Computed values

Q: What does r2SCAN give for a (001)-oriented CrB-type NiB surface (7.4 Å film)?
A: The surface formation energy is 2.70 J m-2.

Task: estimate the HSE12s result for a (010)-oriented MgRhSi₂ surface [Cmcm, orthorhombic] (17.9 Å film) (remark: doubtful: it includes the strain energy of another functional's geometry).
Answer: surface formation energy 1.23 J m-2